crystal, system, theory, remark, ¹¹⁵In C_Q [MHz], quadrupole asymmetry parameter η
a-InGaZnO4 (cooling rate 3 K/ps), "In atom (with a share of the trapped electrons; neighbours O at 2.15, 2.21, 2.22, 2.28 and 2.59 Å; nearest metal In at 2.96 Å; 1.9 Å from the defect) at an O vacancy (charge 0; the missing O was bonded to 2 In and 1 Zn; nearest metals In at 1.8 Å, In at 1.9 Å, Zn at 2.0 Å, Ga at 3.0 Å and Zn at 3.4 Å)", LAK on r2SCAN geometries, "such values missed their lab check, which had only other elements; a learned potential made the glass", 281, 0.10